HSE06 hybrid DFT predicts that the L21 GdPd2In(110) surface (film 9.5 angstroms in thickness) (remark: doubtful: it includes the strain energy of another functional's geometry) has a surface energy of 0.9 J m-2.
DFT (PBEsol) predicts that the intermetallic Pt8Ag(0001) surface (P-31m) (film 20.4 angstroms in thickness) has a surface energy of 1.8 J m-2.
DFT (PBEsol) predicts that the (10-10) surface of ScAuSn (P63mc) (11.8 Å film) has a surface energy of 1.5 J m-2.
DFT (PBEsol) predicts that the (010) face of Bi2O3 (bismuth oxide) (Pbcn) (film 5.2 angstroms in thickness) has a surface energy of 0.3 J m-2.
r2SCAN+D3(BJ) gives the (100) face of SrAg2GaS4 (strontium silver gallium sulfide) (I-42m) (film 13.5 angstroms in thickness) (remark: doubtful: it includes the strain energy of another functional's geometry) a surface energy of 0.6 J m-2.
r2SCAN+rVV10 gives the scheelite LuVO4(101) surface (film 9.0 angstroms in thickness) a surface energy of 1.3 J m-2.
r2SCAN+rVV10 gives the intermetallic Ca3Zn4(010) surface (Immm) (film 8.8 angstroms in thickness) a surface energy of 1.0 J m-2.
HSEsol gives the intermetallic ZrMo4(100) surface (I4/m) (film 10.7 angstroms in thickness) (remark: doubtful: it includes the strain energy of another functional's geometry) a surface energy of 2.9 J m-2.
r2SCAN meta-GGA predicts that the intermetallic Au2In2SnBi(11-20) surface (R3m) (film 6.9 angstroms in thickness) has a surface energy of 0.6 J m-2.
r2SCAN meta-GGA gives the Al2 As1 In3 P4(100) surface (Imm2) (film 8.1 angstroms in thickness) a surface energy of 0.8 J m-2.
PET-OMAD-S (machine-learned potential) predicts that the Al1 In4 P1 Sb4(100) surface (Imm2) (film 8.9 angstroms in thickness) has a surface energy of 0.4 J m-2.
r2SCAN meta-GGA gives the (001) face of Sc2TiMnSi2 (scandium titanium manganese silicide) (P-4m2) (film 21.1 angstroms in thickness) (remark: doubtful) a surface energy of 1.1 J m-2.
EAM (force field) gives the intermetallic PdNiAu6(100) surface (I4/mmm) (film 4.0 angstroms in thickness) a surface energy of 1.2 J m-2.
DFT (PBEsol) predicts that the intermetallic Cu3Sn(0001) surface (P6_3/mmc) (film 4.2 angstroms in thickness) has a surface energy of 1.1 J m-2.
SCAN+rVV10 gives the (100) face of Rb2KTcO4 (rubidium potassium technetium oxide) (I-4) (film 12.7 angstroms in thickness) (remark: doubtful: it includes the strain energy of another functional's geometry) a surface energy of 0.3 J m-2.
HSE12s predicts that the intermetallic Sc2HfIn3(101) surface (P4/mmm) (film 9.2 angstroms in thickness) (remark: doubtful: it includes the strain energy of another functional's geometry) has a surface energy of 1.3 J m-2.
DFT-LDA gives the Ag1 Bi2 F1 O3(010) surface (P2_1/m) (film 8.9 angstroms in thickness) (remark: doubtful: it includes the strain energy of another functional's geometry) a surface energy of 0.7 J m-2.
r2SCAN meta-GGA gives the (010) face of Cs3IrF6 (cesium iridium fluoride) (C2/m) (film 12.8 angstroms in thickness) a surface energy of 0.3 J m-2.
r2SCAN+SOC gives the (100) surface of AuIn8 (I4/mmm) (19.6 Å film) (remark: doubtful: it includes the strain energy of another functional's geometry) a surface energy of 0.4 J m-2.
HSE06 hybrid DFT gives the intermetallic CoPdNi2(100) surface (I-4m2) (film 5.4 angstroms in thickness) (remark: doubtful: it includes the strain energy of another functional's geometry) a surface energy of 1.4 J m-2.
r2SCAN+D3(BJ) predicts that the (100) face of CdVO3 (cadmium vanadium oxide) (Pnma) (film 7.1 angstroms in thickness) has a surface energy of 1.0 J m-2.
r2SCAN meta-GGA gives the As1 Ga2 In1 Sb2(010) surface (Cm) (film 6.5 angstroms in thickness) a surface energy of 0.5 J m-2.
r2SCAN+SOC predicts that the intermetallic IrPdZnSn(100) surface (I-4m2) (film 8.3 angstroms in thickness) (remark: doubtful: it includes the strain energy of another functional's geometry) has a surface energy of 1.2 J m-2.
DFT-LDA predicts that the intermetallic Sc8AgGa2(110) surface (C2/m) (film 13.3 angstroms in thickness) (remark: doubtful: it includes the strain energy of another functional's geometry) has a surface energy of 1.6 J m-2.
r2SCAN meta-GGA gives the (100) face of Zr2TiN (zirconium titanium nitride) (Immm) (film 8.2 angstroms in thickness) a surface energy of 2.4 J m-2.
DFT-LDA gives the (11-20) face of LiLuTe2 (lithium lutetium telluride) (P-3m1) (film 6.3 angstroms in thickness) (remark: doubtful: it includes the strain energy of another functional's geometry) a surface energy of 0.8 J m-2.
DFT (PBEsol) gives the (11-20) surface of MgZn3SSe3 (P3m1) (7.9 Å film) a surface energy of 0.4 J m-2.
r2SCAN+SOC predicts that the (11-20) face of RaO (radium oxide) (P6_3/mmc) (film 7.8 angstroms in thickness) (remark: doubtful: it includes the strain energy of another functional's geometry) has a surface energy of 0.4 J m-2.
HSE06 hybrid DFT gives the (100) face of GaAl2N3 (gallium aluminum nitride) (I-4m2) (film 4.7 angstroms in thickness) a surface energy of 2.4 J m-2.
DFT (PBEsol) gives the (010) face of AgZnGaSe3 (silver zinc gallium selenide) (Cm) (film 10.0 angstroms in thickness) a surface energy of 0.3 J m-2.
HSE12 predicts that the L12 ZrPt3(111) surface (film 6.9 angstroms in thickness) (remark: doubtful: it includes the strain energy of another functional's geometry) has a surface energy of 2.1 J m-2.
PET-OMat-S (machine-learned potential) predicts that the (11-20) face of CaHgBr2 (calcium mercury bromide) (R-3m) (film 8.3 angstroms in thickness) has a surface energy of 0.2 J m-2.